Calculated properties

Task: estimate the r2SCAN result for Zr$_{5}$Te$_{4}$ in I4/m, #87.
Answer: temperature coefficient of resistivity at room temperature 0.36 % per K, specific electrical resistance at 77 K 14 μΩ·cm, lowest 8 nm nanowire resistivity among the three axes at room temperature 110 μΩ·cm, current-weighted carrier mean free path ℓ (300 K) 3.5 nm, Drude momentum relaxation time at room temperature 9.4 fs and electronic thermal conductivity from the Wiedemann–Franz law at room temperature 8.9 W m⁻¹ K⁻¹

Task: estimate the r2SCAN result for zirconium disilicide (ZrSi$_{2}$) in Pnma, #62.
Answer: temperature coefficient of resistivity at room temperature 0.40 % per K, specific electrical resistance at 77 K 2.8 μΩ·cm, lowest 8 nm nanowire resistivity among the three axes at room temperature 73 μΩ·cm, current-weighted carrier mean free path ℓ (300 K) 19 nm, Drude momentum relaxation time at room temperature 29 fs and electronic thermal conductivity from the Wiedemann–Franz law at room temperature 26 W m⁻¹ K⁻¹

Q: What does r2SCAN give for ZrCuSi2 in P4/nmm?
A: The temperature coefficient of resistivity at room temperature is 0.40 % per K, the specific electrical resistance at 77 K is 2.1 μΩ·cm, the lowest 8 nm nanowire resistivity among the three axes at room temperature is 36 μΩ·cm, the current-weighted carrier mean free path ℓ (300 K) is 7.7 nm, the Drude momentum relaxation time at room temperature is 12 fs and the electronic thermal conductivity from the Wiedemann–Franz law at room temperature is 32 W m⁻¹ K⁻¹.

Q: What does r2SCAN give for Nb$_{5}$Ge$_{3}$B in P6$_{3}$/mcm, #193?
A: The temperature coefficient of resistivity at room temperature is 0.39 % per K, the specific electrical resistance at 77 K is 5.6 μΩ·cm, the lowest 8 nm nanowire resistivity among the three axes at room temperature is 53 μΩ·cm, the current-weighted carrier mean free path ℓ (300 K) is 3.9 nm, the Drude momentum relaxation time at room temperature is 8.5 fs and the electronic thermal conductivity from the Wiedemann–Franz law at room temperature is 16 W m⁻¹ K⁻¹.

Task: estimate the PBEsol + spin-orbit coupling result for W$_{3}$Mo in P2/m, #10.
Answer: temperature coefficient of resistivity at room temperature 0.37 % per K, specific electrical resistance at 77 K 0.72 μΩ·cm, lowest 8 nm nanowire resistivity among the three axes at room temperature 12 μΩ·cm, current-weighted carrier mean free path ℓ (300 K) 16 nm, Drude momentum relaxation time at room temperature 16 fs and electronic thermal conductivity from the Wiedemann–Franz law at room temperature 130 W m⁻¹ K⁻¹

Q: What does r2SCAN give for spinel nickel cobalt sulfide?
A: The temperature coefficient of resistivity at room temperature is 0.41 % per K, the specific electrical resistance at 77 K is 4.2 μΩ·cm, the lowest 8 nm nanowire resistivity among the three axes at room temperature is 60 μΩ·cm, the current-weighted carrier mean free path ℓ (300 K) is 6.0 nm, the Drude momentum relaxation time at room temperature is 14 fs and the electronic thermal conductivity from the Wiedemann–Franz law at room temperature is 16 W m⁻¹ K⁻¹.

Task: estimate the r2SCAN result for ZrTiSbP in P6$_{3}$mc, #186.
Answer: temperature coefficient of resistivity at room temperature 0.39 % per K, specific electrical resistance at 77 K 3.7 μΩ·cm, lowest 8 nm nanowire resistivity among the three axes at room temperature 68 μΩ·cm, current-weighted carrier mean free path ℓ (300 K) 13 nm, Drude momentum relaxation time at room temperature 29 fs and electronic thermal conductivity from the Wiedemann–Franz law at room temperature 22 W m⁻¹ K⁻¹

Q: What does r2SCAN give for LaPdAg in Pnma, #62?
A: The temperature coefficient of resistivity at room temperature is 0.34 % per K, the specific electrical resistance at 77 K is 6.1 μΩ·cm, the lowest 8 nm nanowire resistivity among the three axes at room temperature is 41 μΩ·cm, the current-weighted carrier mean free path ℓ (300 K) is 7.7 nm, the Drude momentum relaxation time at room temperature is 14 fs and the electronic thermal conductivity from the Wiedemann–Franz law at room temperature is 25 W m⁻¹ K⁻¹.

Task: estimate the r2SCAN result for MgAl2 in I41/amd.
Answer: temperature coefficient of resistivity at room temperature 0.38 % per K, specific electrical resistance at 77 K 0.65 μΩ·cm, lowest 8 nm nanowire resistivity among the three axes at room temperature 14 μΩ·cm, current-weighted carrier mean free path ℓ (300 K) 14 nm, Drude momentum relaxation time at room temperature 11 fs and electronic thermal conductivity from the Wiedemann–Franz law at room temperature 130 W m⁻¹ K⁻¹

Q: What does r2SCAN give for CaLaPt$_{2}$ in Amm2, #38?
A: The temperature coefficient of resistivity at room temperature is 0.34 % per K, the specific electrical resistance at 77 K is 4.0 μΩ·cm, the lowest 8 nm nanowire resistivity among the three axes at room temperature is 30 μΩ·cm, the current-weighted carrier mean free path ℓ (300 K) is 10 nm, the Drude momentum relaxation time at room temperature is 16 fs and the electronic thermal conductivity from the Wiedemann–Franz law at room temperature is 38 W m⁻¹ K⁻¹.

Task: estimate the r2SCAN result for delta′-Ti2N in I41/amd.
Answer: temperature coefficient of resistivity at room temperature 0.42 % per K, specific electrical resistance at 77 K 3.9 μΩ·cm, lowest 8 nm nanowire resistivity among the three axes at room temperature 51 μΩ·cm, current-weighted carrier mean free path ℓ (300 K) 5.3 nm, Drude momentum relaxation time at room temperature 13 fs and electronic thermal conductivity from the Wiedemann–Franz law at room temperature 19 W m⁻¹ K⁻¹

Task: estimate the r2SCAN result for Pd$_{2}$B in Pnnm, #58.
Answer: temperature coefficient of resistivity at room temperature 0.37 % per K, specific electrical resistance at 77 K 2.1 μΩ·cm, lowest 8 nm nanowire resistivity among the three axes at room temperature 18 μΩ·cm, current-weighted carrier mean free path ℓ (300 K) 12 nm, Drude momentum relaxation time at room temperature 13 fs and electronic thermal conductivity from the Wiedemann–Franz law at room temperature 65 W m⁻¹ K⁻¹

Task: estimate the r2SCAN result for ZrMoGe in Pnma, #62.
Answer: temperature coefficient of resistivity at room temperature 0.37 % per K, specific electrical resistance at 77 K 5.2 μΩ·cm, lowest 8 nm nanowire resistivity among the three axes at room temperature 56 μΩ·cm, current-weighted carrier mean free path ℓ (300 K) 6.2 nm, Drude momentum relaxation time at room temperature 14 fs and electronic thermal conductivity from the Wiedemann–Franz law at room temperature 18 W m⁻¹ K⁻¹

Q: What does r2SCAN give for MgZr$_{2}$ in R$\bar{3}$m, #166?
A: The temperature coefficient of resistivity at room temperature is 0.35 % per K, the specific electrical resistance at 77 K is 11 μΩ·cm, the lowest 8 nm nanowire resistivity among the three axes at room temperature is 56 μΩ·cm, the current-weighted carrier mean free path ℓ (300 K) is 4.0 nm, the Drude momentum relaxation time at room temperature is 7.1 fs and the electronic thermal conductivity from the Wiedemann–Franz law at room temperature is 13 W m⁻¹ K⁻¹.

Task: estimate the r2SCAN result for Sc$_{4}$SbTe$_{3}$ in I4/mmm, #139.
Answer: temperature coefficient of resistivity at room temperature 0.35 % per K, specific electrical resistance at 77 K 7.0 μΩ·cm, lowest 8 nm nanowire resistivity among the three axes at room temperature 42 μΩ·cm, current-weighted carrier mean free path ℓ (300 K) 4.4 nm, Drude momentum relaxation time at room temperature 7.6 fs and electronic thermal conductivity from the Wiedemann–Franz law at room temperature 19 W m⁻¹ K⁻¹

Task: estimate the r2SCAN result for CaRu2As2 in I4/mmm.
Answer: temperature coefficient of resistivity at room temperature 0.36 % per K, specific electrical resistance at 77 K 3.8 μΩ·cm, lowest 8 nm nanowire resistivity among the three axes at room temperature 31 μΩ·cm, current-weighted carrier mean free path ℓ (300 K) 9.7 nm, Drude momentum relaxation time at room temperature 15 fs and electronic thermal conductivity from the Wiedemann–Franz law at room temperature 33 W m⁻¹ K⁻¹

Q: What does r2SCAN give for La$_{2}$Rh$_{5}$B$_{4}$ in Fmmm, #69?
A: The temperature coefficient of resistivity at room temperature is 0.40 % per K, the specific electrical resistance at 77 K is 6.6 μΩ·cm, the lowest 8 nm nanowire resistivity among the three axes at room temperature is 36 μΩ·cm, the current-weighted carrier mean free path ℓ (300 K) is 6.0 nm, the Drude momentum relaxation time at room temperature is 14 fs and the electronic thermal conductivity from the Wiedemann–Franz law at room temperature is 16 W m⁻¹ K⁻¹.

Q: What does r2SCAN give for orthorhombic dimolybdenum carbide?
A: The temperature coefficient of resistivity at room temperature is 0.40 % per K, the specific electrical resistance at 77 K is 4.2 μΩ·cm, the lowest 8 nm nanowire resistivity among the three axes at room temperature is 40 μΩ·cm, the current-weighted carrier mean free path ℓ (300 K) is 3.5 nm, the Drude momentum relaxation time at room temperature is 6.6 fs and the electronic thermal conductivity from the Wiedemann–Franz law at room temperature is 22 W m⁻¹ K⁻¹.

Q: What does PBEsol + spin-orbit coupling give for dhcp gold?
A: The temperature coefficient of resistivity at room temperature is 0.34 % per K, the specific electrical resistance at 77 K is 0.74 μΩ·cm, the lowest 8 nm nanowire resistivity among the three axes at room temperature is 9.5 μΩ·cm, the current-weighted carrier mean free path ℓ (300 K) is 26 nm, the Drude momentum relaxation time at room temperature is 21 fs and the electronic thermal conductivity from the Wiedemann–Franz law at room temperature is 220 W m⁻¹ K⁻¹.

Task: estimate the r2SCAN result for MgRh$_{4}$Zn$_{2}$Ge in P4/mmm, #123.
Answer: temperature coefficient of resistivity at room temperature 0.36 % per K, specific electrical resistance at 77 K 0.67 μΩ·cm, lowest 8 nm nanowire resistivity among the three axes at room temperature 18 μΩ·cm, current-weighted carrier mean free path ℓ (300 K) 29 nm, Drude momentum relaxation time at room temperature 35 fs and electronic thermal conductivity from the Wiedemann–Franz law at room temperature 170 W m⁻¹ K⁻¹

Task: estimate the PBEsol + spin-orbit coupling result for Hf$_{2}$AlN MAX phase.
Answer: temperature coefficient of resistivity at room temperature 0.40 % per K, specific electrical resistance at 77 K 2.4 μΩ·cm, lowest 8 nm nanowire resistivity among the three axes at room temperature 33 μΩ·cm, current-weighted carrier mean free path ℓ (300 K) 8.7 nm, Drude momentum relaxation time at room temperature 15 fs and electronic thermal conductivity from the Wiedemann–Franz law at room temperature 37 W m⁻¹ K⁻¹

Q: What does PBEsol + spin-orbit coupling give for Pd$_{5}$TlAs in P4/mmm, #123?
A: The temperature coefficient of resistivity at room temperature is 0.35 % per K, the specific electrical resistance at 77 K is 2.5 μΩ·cm, the lowest 8 nm nanowire resistivity among the three axes at room temperature is 38 μΩ·cm, the current-weighted carrier mean free path ℓ (300 K) is 28 nm, the Drude momentum relaxation time at room temperature is 37 fs and the electronic thermal conductivity from the Wiedemann–Franz law at room temperature is 54 W m⁻¹ K⁻¹.

Q: What does r2SCAN give for SmPdSb$_{2}$ in P4/nmm, #129?
A: The temperature coefficient of resistivity at room temperature is 0.34 % per K, the specific electrical resistance at 77 K is 11 μΩ·cm, the lowest 8 nm nanowire resistivity among the three axes at room temperature is 57 μΩ·cm, the current-weighted carrier mean free path ℓ (300 K) is 3.9 nm, the Drude momentum relaxation time at room temperature is 5.1 fs and the electronic thermal conductivity from the Wiedemann–Franz law at room temperature is 14 W m⁻¹ K⁻¹.

Q: What does r2SCAN give for V$_{2}$WMo$_{2}$ in R$\bar{3}$m, #166?
A: The temperature coefficient of resistivity at room temperature is 0.39 % per K, the specific electrical resistance at 77 K is 0.73 μΩ·cm, the lowest 8 nm nanowire resistivity among the three axes at room temperature is 17 μΩ·cm, the current-weighted carrier mean free path ℓ (300 K) is 13 nm, the Drude momentum relaxation time at room temperature is 18 fs and the electronic thermal conductivity from the Wiedemann–Franz law at room temperature is 100 W m⁻¹ K⁻¹.